{"compound": "F in place of one Si atom in the top plane of the Si-terminated C49-TiSi2(021) surface", "system": "axes a < c < b, F relaxes off the site", "method": "rev-vdW-DF2", "remark": "the real surface would probably be partly covered by its own adatoms", "F z-coordinate relative to the top atoms of the clean slab (positive towards vacuum) [angstrom]": 0.33, "off-site relaxation distance of fluorine [angstrom]": 1.61, "r(F–nearest Ti) [angstrom]": 2.06, "F Bader charge [e]": -0.74, "maximum relaxation distance of any host atom [angstrom]": 0.19}
{"compound": "substitutional F at the Zr site 1.1 Å below the Si-terminated ZrSi2(021) surface", "system": "axes c < a < b, F relaxes off the site", "method": "rev-vdW-DF2", "remark": "metastable, as the impurity lies over 1 eV lower away from the site", "F z-coordinate relative to the top atoms of the clean slab (positive towards vacuum) [angstrom]": -2.69, "off-site relaxation distance of fluorine [angstrom]": 1.60, "r(F–nearest Si) [angstrom]": 1.71, "F Bader charge [e]": -0.92, "maximum relaxation distance of any host atom [angstrom]": 0.39}
{"compound": "interstitial F in the subsurface of Ni/Si-terminated NiSi(111)", "system": "axes b < a < c, 1.3 F atoms/nm², most stable site 2.15 to 4.3 Å deep", "method": "rev-vdW-DF2", "remark": "a host atom moved far off its site", "F z-coordinate relative to the top atoms of the clean slab (positive towards vacuum) [angstrom]": -2.42, "r(F–nearest Si) [angstrom]": 1.78, "F Bader charge [e]": -0.98}
{"compound": "F in place of one Sc atom 4.9 Å below the Al/Sc-terminated Al3Sc(111) surface", "system": "F relaxes off the site", "method": "rev-vdW-DF2", "F z-coordinate relative to the top atoms of the clean slab (positive towards vacuum) [angstrom]": -5.42, "off-site relaxation distance of fluorine [angstrom]": 1.60, "r(F–nearest Al) [angstrom]": 1.95, "F Bader charge [e]": -1.09, "maximum relaxation distance of any host atom [angstrom]": 0.19}
{"compound": "transition state for F diffusion into Si-terminated Mo3Si(110)", "system": "1.5 F atoms/nm², between its most stable site on the surface and that up to 2.15 Å deep", "method": "rev-vdW-DF2", "remark": "the saddle leads to a state with a displaced host atom", "F z-coordinate relative to the top atoms of the clean slab (positive towards vacuum) [angstrom]": -2.18, "r(F–nearest Mo) [angstrom]": 2.06, "r(F–nearest Si) [angstrom]": 2.37, "F Bader charge [e]": -0.79}
{"compound": "substitutional F at a site 1.9 Å below the Pd(100) surface", "method": "rev-vdW-DF2", "remark": "metastable, as the impurity lies over 1 eV lower away from the site", "F z-coordinate relative to the top atoms of the clean slab (positive towards vacuum) [angstrom]": -2.23, "off-site relaxation distance of fluorine [angstrom]": 0.30, "r(F–nearest Pd) [angstrom]": 2.56, "F Bader charge [e]": -0.66, "maximum relaxation distance of any host atom [angstrom]": 0.08}
{"compound": "subsurface fluorine occupying an interstitial position in Si-terminated TaSi2(10-12)", "system": "1.0 F atoms/nm², most stable site up to 2.15 Å deep", "method": "rev-vdW-DF2", "remark": "a host atom moved far off its site", "F z-coordinate relative to the top atoms of the clean slab (positive towards vacuum) [angstrom]": -2.05, "r(F–nearest Si) [angstrom]": 1.85, "r(F–nearest Ta) [angstrom]": 2.23, "F Bader charge [e]": -0.91}
{"compound": "transition state for F diffusion into Si-terminated CoSi2(111)", "system": "2.0 F atoms/nm², between its most stable site up to 2.58 Å deep and that 2.58 to 5.16 Å deep", "method": "rev-vdW-DF2", "F z-coordinate relative to the top atoms of the clean slab (positive towards vacuum) [angstrom]": -2.86, "r(F–nearest Si) [angstrom]": 1.72, "r(F–nearest Co) [angstrom]": 1.96, "F Bader charge [e]": -0.92}